r²SCAN shifted to the HSE06 gap run on AgBaGeLiS4 (space group I-4) finished: refractive index at long wavelengths = 2.25, electronic permittivity = 5.08, refractive index at 589 nm = 2.35, birefringence at long wavelengths = 0.078, birefringence at 589 nm = 0.094, onset of direct absorption at 1 per μm = 3.62 eV
r²SCAN shifted to the HSE06 gap run on AmOS (space group Cmce) finished: refractive index at long wavelengths = 2.61, electronic permittivity = 6.84, refractive index at 589 nm = 3.56, birefringence at long wavelengths = 0.146, birefringence at 589 nm = 0.357, onset of direct absorption at 1 per μm = 2.12 eV
r²SCAN+U shifted to the HSE06 gap run on Mg9V10O24 (space group P-1) finished: refractive index at long wavelengths = 1.98, electronic permittivity = 3.94, refractive index at 589 nm = 2.06, birefringence at long wavelengths = 0.071, birefringence at 589 nm = 0.112, onset of direct absorption at 1 per μm = 2.95 eV
r²SCAN shifted to the HSE06 gap run on F8SrY2 (space group C2) finished: refractive index at long wavelengths = 1.54, electronic permittivity = 2.37, refractive index at 589 nm = 1.55, birefringence at long wavelengths = 0.013, birefringence at 589 nm = 0.013, Abbe number = 100
r²SCAN shifted to the HSE06 gap run on AuGaLiY (space group F-43m) finished: refractive index at long wavelengths = 4.56, electronic permittivity = 20.8, refractive index at 589 nm = 4.64, onset of direct absorption at 1 per μm = 1.41 eV, theoretical onset above band gap = 0.99 eV, onset of direct absorption at 10 per μm = 1.44 eV
r²SCAN+U+rVV10 shifted to the HSE06 gap run on Cl8CrTl2U (space group P-1) finished: refractive index at long wavelengths = 1.88, electronic permittivity = 3.52, refractive index at 589 nm = 1.95, birefringence at long wavelengths = 0.114, birefringence at 589 nm = 0.206, onset of direct absorption at 1 per μm = 2.52 eV
r²SCAN shifted to the HSE06 gap run on Li2In2SiS6 (space group Cc) finished: refractive index at long wavelengths = 2.20, electronic permittivity = 4.82, refractive index at 589 nm = 2.29, birefringence at long wavelengths = 0.047, birefringence at 589 nm = 0.057, Abbe number = 18
r²SCAN shifted to the HSE06 gap run on CdIrO6Te (space group P-31c) finished: refractive index at long wavelengths = 2.58, electronic permittivity = 6.67, refractive index at 589 nm = 1.73, birefringence at long wavelengths = 0.658, birefringence at 589 nm = 1.254, onset of direct absorption at 1 per μm = 1.54 eV
r²SCAN+rVV10 shifted to the HSE06 gap run on C6H4CdNO5P (space group P21/c) finished: refractive index at long wavelengths = 1.76, electronic permittivity = 3.09, refractive index at 589 nm = 1.80, birefringence at long wavelengths = 0.198, birefringence at 589 nm = 0.218, Abbe number = 28
r²SCAN+U shifted to the HSE06 gap run on Ga4MgNiO8 (space group R3m) finished: refractive index at long wavelengths = 1.88, electronic permittivity = 3.52, refractive index at 589 nm = 1.91, birefringence at long wavelengths = 0.000, birefringence at 589 nm = 0.002, Abbe number = 41
r²SCAN shifted to the HSE06 gap run on AgIO6Pd (space group P-31c) finished: refractive index at long wavelengths = 2.73, electronic permittivity = 7.43, refractive index at 589 nm = 4.04, birefringence at long wavelengths = 0.241, birefringence at 589 nm = 0.255, onset of direct absorption at 1 per μm = 2.12 eV
r²SCAN shifted to the HSE06 gap run on Al2NaO12P3Rb2 (space group P21/c) finished: refractive index at long wavelengths = 1.54, electronic permittivity = 2.37, refractive index at 589 nm = 1.55, birefringence at long wavelengths = 0.008, birefringence at 589 nm = 0.008, Abbe number = 85
r²SCAN shifted to the HSE06 gap run on LiO6Pu2Rb3 (space group C2/m) finished: refractive index at long wavelengths = 1.92, electronic permittivity = 3.69, refractive index at 589 nm = 2.00, birefringence at long wavelengths = 0.184, birefringence at 589 nm = 0.259, Abbe number = 12
r²SCAN shifted to the HSE06 gap run on F8PtRb2 (space group C2/m) finished: refractive index at long wavelengths = 1.57, electronic permittivity = 2.47, refractive index at 589 nm = 1.67, birefringence at long wavelengths = 0.141, birefringence at 589 nm = 0.246, onset of direct absorption at 1 per μm = 1.66 eV
r²SCAN shifted to the HSE06 gap run on Ca2HgO6Os (space group R3) finished: refractive index at long wavelengths = 2.74, electronic permittivity = 7.53, refractive index at 589 nm = 1.77, birefringence at long wavelengths = 0.992, birefringence at 589 nm = 0.838, onset of direct absorption at 1 per μm = 1.43 eV
r²SCAN shifted to the HSE06 gap run on AuLiPbS2 (space group P2/c) finished: refractive index at long wavelengths = 2.81, electronic permittivity = 7.89, refractive index at 589 nm = 3.14, birefringence at long wavelengths = 0.210, birefringence at 589 nm = 0.258, onset of direct absorption at 1 per μm = 2.53 eV
r²SCAN+U shifted to the HSE06 gap run on Cs2O9P2V2 (space group P-1) finished: refractive index at long wavelengths = 1.66, electronic permittivity = 2.75, refractive index at 589 nm = 1.68, birefringence at long wavelengths = 0.081, birefringence at 589 nm = 0.095, Abbe number = 36
r²SCAN+rVV10 shifted to the HSE06 gap run on Bi2F7 (space group P21/m) finished: refractive index at long wavelengths = 1.76, electronic permittivity = 3.11, refractive index at 589 nm = 1.82, birefringence at long wavelengths = 0.051, birefringence at 589 nm = 0.084, Abbe number = 15
r²SCAN shifted to the HSE06 gap run on BeS2Zn (space group Cm) finished: refractive index at long wavelengths = 2.27, electronic permittivity = 5.14, refractive index at 589 nm = 2.34, birefringence at long wavelengths = 0.029, birefringence at 589 nm = 0.032, Abbe number = 26
r²SCAN+rVV10 shifted to the HSE06 gap run on Rb2KRhCl6 (space group P-3m1) finished: refractive index at long wavelengths = 1.69, electronic permittivity = 2.87, refractive index at 589 nm = 1.73, birefringence at long wavelengths = 0.000, birefringence at 589 nm = 0.002, Abbe number = 25
r²SCAN+rVV10 shifted to the HSE06 gap run on Cl2Ge3S2 (space group C2/m) finished: refractive index at long wavelengths = 2.83, electronic permittivity = 8.00, refractive index at 589 nm = 3.31, birefringence at long wavelengths = 0.159, birefringence at 589 nm = 0.587, onset of direct absorption at 1 per μm = 2.14 eV
r²SCAN shifted to the HSE06 gap run on LN (space group P21/c) finished: refractive index at long wavelengths = 2.03, electronic permittivity = 4.13, refractive index at 589 nm = 2.09, birefringence at long wavelengths = 0.141, birefringence at 589 nm = 0.153, Abbe number = 28; vs measured: LiNbO3 (R3c): refractive index 2.2 (average index), electronic permittivity 4.5 (single crystal, at 1060 nm, square of refractive index at 1.06 um), size of the birefringence 0.09 (single crystal, at 589 nm)
r²SCAN shifted to the HSE06 gap run on Am(CO3)F (space group P-62m) finished: refractive index at long wavelengths = 1.79, electronic permittivity = 3.20, refractive index at 589 nm = 1.83, birefringence at long wavelengths = 0.172, birefringence at 589 nm = 0.223, Abbe number = 22
r²SCAN+rVV10 shifted to the HSE06 gap run on Ga2SiTe (space group I-42d) finished: refractive index at long wavelengths = 3.38, electronic permittivity = 11.4, refractive index at 589 nm = 4.21, birefringence at long wavelengths = 0.034, birefringence at 589 nm = 0.019, onset of direct absorption at 1 per μm = 1.90 eV